{"compound": "Al3Ti", "space_group": "I4/mmm", "system": "randomly placed Ti atoms on Al sites, D022 structure, 6.2 per 100 lattice sites, or 8% of the Al sites, begun with parallel moments", "method": "DFT (PBEsol)", "remark": "relaxed without spin", "approximate percentage of the projected density of states at EF on Ti atoms [%]": 93, "approximate percentage of the projected density of states at EF on Al atoms [%]": 7}
{"compound": "amorphous In-Ga oxide (In:Ga = 1:5)", "system": "In atom (bonded to 6 O; 2.84 Å from the defect) at interstitial H (charge +1; as a hydroxyl; nearest metals Ga at 2.3 Å, Ga at 2.5 Å, In at 2.8 Å, Ga at 2.8 Å and In at 3.3 Å)", "method": "r2SCAN meta-GGA", "remark": "not checked against measurements; a learned potential made the glass; includes a lasting rearrangement of the glass; without the cell's charged background, about 0.2 eV higher per unit of positive charge; with the core hole its sign may differ", "ΔEB(In 1s, initial state) with respect to the pristine-film In average [eV]": -0.26, "initial-state contribution to the In 1s binding energy shift, referenced to the same atom with no defect present [eV]": 0.16}
{"compound": "beta-trisilicon tetranitride", "system": "defect pair of Al on the Si site and antisite Si on the N sublattice, N site with Si coordination number 3 and average bond distance 1.73 Å, supercell moment 1 μB for charge +3, 0 μB for charge +2, metastable atomic arrangement for charge +2", "method": "HISS + one-dimensional multiphonon theory with HSE06 coupling", "remark": "one charge is never the lowest (negative U); the repulsion is overstated; such values missed their lab check badly, and real capture can be far faster", "direct nonradiative multiphonon hole capture cross section at T = 300 K, initial charge state +2 [cm²]": 2.4e-22}
{"compound": "baddeleyite (zirconium oxide)", "system": "defect pair of C on the O site and Ga on the Zr site, charge -3, on the O site with 4 Zr at 2.15 to 2.27 Å, atom: Ga with 3 O at 1.90 to 2.06 Å and 1 C at 1.95 Å, part of the defect", "method": "HSE06 ΔSCF on r²SCAN geometries", "remark": "such values missed their lab check, which had only other elements", "Ga 2p core-level shift with respect to Ga_Zr in the -1 charge state [eV]": -1.20}
{"compound": "gaseous Pd(OH)2", "system": "name: dihydroxopalladium", "method": "binary-encounter-Bethe (BEB) theory on G0W0 levels//ωB97X-D3(BJ)", "remark": "not checked against measurements", "maximum total electron ionization cross section σ_max [Å²]": 10.3, "electron energy at the peak of the ionisation cross section [eV]": 88}
{"compound": "hydroxylated monoclinic HfO2(-111) with terminal and bridging OH densities of 2.3 and 2.3 nm⁻² respectively", "system": "band of the bend of CH bonded to two C and Ru (the 6th highest in wavenumber of 6 such; 5 modes per cell) at the reacting site after the step O-H* + RuCp2 → O-Ru(C5H5)* + CpH, A_cell = 1.3 nm²", "method": "r²SCAN+rVV10", "remark": "such values missed their lab check in r2SCAN+rVV10; the product may have lower forms", "lowest harmonic normal-mode frequency within the band [1/cm]": 823, "maximum harmonic wavenumber among the band's modes [1/cm]": 878, "harmonic wavenumber ν̃ probed by a surface-normal electric field [1/cm]": 859, "harmonic frequency for in-plane polarization [1/cm]": 843}
{"compound": "hydroxylated wurtzite ZnO(0001), with 5.6 bridging OH per nm²", "system": "reaction O-H* + SiCl4 → O-SiCl3* + HCl (first ligand exchange), 1.08 nm² cell", "method": "r²SCAN+rVV10", "remark": "the polar slab has an unscreened field; the saddle covers only part of the step; charges from the smooth valence density", "Bader charge on the reacting H atom in the transition state [e]": 0.65, "Bader charge on the reacting Si atom in the transition state [e]": 2.95, "Bader charge on the reacting Cl atom in the transition state [e]": -0.73}
{"compound": "amorphous InGaZnO4 surface with 6.9 OH groups per nm²", "system": "band of the Hf-Cl stretch of Cl bonded to Hf (mixed with the motion of the slab's own bonds; one mode per cell) at the reacting site before the step O-HfCl3* + H2O → O-HfCl2(OH)* + HCl (earlier: HfCl4 binds at O-H and loses Cl as HCl), A_cell = 1.2 nm²", "method": "DFT (PBEsol)", "remark": "not checked against measurements; one small patch, and a learned potential made the glass; other bonds also changed, which the equation doesn't show; less sure, as it couples to atoms that were held", "integrated IR absorption intensity per cell, polarised along the surface normal [km/mol]": 0.0}